{"formula": "the gas-phase ion-pair formation e⁻ + CuO2 → CuO⁺ + O⁻ + e⁻", "xc": "PBE0-D3(BJ)//ωB97X-D3(BJ)", "remark": "not checked against measurements; the double hybrid and the other functionals disagree; a ground state's spin is unsure", "thermochemical onset at 0 K [eV]": 10.63}
{"formula": "gas-phase ion-pair formation e⁻ + RuMeF3 → RuF3⁻ + CH3⁺ + e⁻", "xc": "B2GP-PLYP-D3(BJ)//ωB97X-D3(BJ)", "remark": "not checked against measurements; a ground state's spin is unsure", "thermochemical onset at 0 K [eV]": 8.81}
{"formula": "gas-phase dissociative ionization e⁻ + InH2Et → InH2 + C2H5⁺ + 2 e⁻", "xc": "ωB97M-V//ωB97X-D3(BJ)", "remark": "not checked against measurements", "thermochemical onset at 0 K [eV]": 10.51}
{"formula": "dissociative electron capture by gaseous Mo(O)HCl to give MoOCl⁻ and atomic hydrogen", "xc": "r²SCAN-D4//ωB97X-D3(BJ)", "remark": "not checked against measurements; a ground state's spin is unsure", "thermochemical onset at 0 K [eV]": 1.61}
{"formula": "reaction ReOF₂(g) + e⁻ → ReF₂⁺(g) + O(g) + 2e⁻", "xc": "PBE0-D3(BJ)//ωB97X-D3(BJ)", "remark": "not checked against measurements", "thermochemical onset at 0 K [eV]": 15.68}
{"formula": "gas-phase ion-pair formation e⁻ + dmbd → CH3C(CH2)C(CH2)2⁺ + H⁻ + e⁻", "case": "parent molecule: 2,3-dimethyl-1,3-butadiene", "xc": "r²SCAN-D4//ωB97X-D3(BJ)", "remark": "not checked against measurements", "thermochemical onset at 0 K [eV]": 10.87}
{"formula": "gas-phase dissociative ionization e⁻ + ZnMe(CH2tBu) → ZnMe⁺ + CH2tBu + 2 e⁻", "xc": "B2GP-PLYP-D3(BJ)//ωB97X-D3(BJ)", "remark": "not checked against measurements", "thermochemical onset at 0 K [eV]": 10.21}
{"formula": "gas-phase DEA reaction RuOF₂ + e⁻ → RuOF + F⁻", "xc": "ωB97M-V//ωB97X-D3(BJ)", "remark": "not checked against measurements; a ground state's spin is unsure", "thermochemical onset at 0 K [eV]": 0.80}
{"formula": "capture of a free electron by vapor-phase YBr₂(NH₂) with dissociation to YBr₂⁻ + NH₂", "xc": "r²SCAN-D4//ωB97X-D3(BJ)", "remark": "not checked against measurements", "thermochemical onset at 0 K [eV]": 2.93}
{"formula": "gas-phase dissociative electron attachment e⁻ + TiCl2(OEt) → TiCl(OEt) + Cl⁻", "xc": "ωB97M-V//ωB97X-D3(BJ)", "remark": "not checked against measurements", "thermochemical onset at 0 K [eV]": 1.11}
{"formula": "gas-phase dissociative electron attachment e⁻ + ZnMe(tBu) → ZnMe⁻ + tBu", "xc": "B2GP-PLYP-D3(BJ)//ωB97X-D3(BJ)", "remark": "not checked against measurements", "thermochemical onset at 0 K [eV]": 1.77}
{"formula": "the gas-phase dissociative electron attachment e⁻ + AlCl3(PMe3) → AlCl3⁻ + PMe3", "xc": "ωB97M-V//ωB97X-D3(BJ)", "remark": "not checked against measurements", "thermochemical onset at 0 K [eV]": 0.29}
{"formula": "gas-phase ion-pair formation e⁻ + MoMeF4 → MoMeF3⁺ + F⁻ + e⁻", "xc": "ωB97M-V//ωB97X-D3(BJ)", "remark": "not checked against measurements", "thermochemical onset at 0 K [eV]": 9.53}
{"formula": "the gas-phase dissociative ionization e⁻ + Zr(NMe2)(OH) → Zr(OH) + NMe2⁺ + 2 e⁻", "xc": "ωB97M-V//ωB97X-D3(BJ)", "remark": "not checked against measurements; a ground state's spin is unsure; spin-contaminated; the ion is taken intact, though it has a lower isomer", "thermochemical onset at 0 K [eV]": 12.49}
{"formula": "gas-phase ion-pair formation e⁻ + Mo(vinyl)F5 → Mo(vinyl)F4⁺ + F⁻ + e⁻", "xc": "PBE0-D3(BJ)//ωB97X-D3(BJ)", "remark": "not checked against measurements", "thermochemical onset at 0 K [eV]": 8.89}
{"formula": "the gas-phase dissociative electron attachment e⁻ + InCl3(PH3) → InCl3⁻ + PH3", "xc": "PBE0-D3(BJ)//ωB97X-D3(BJ)", "remark": "not checked against measurements", "thermochemical onset at 0 K [eV]": -1.71}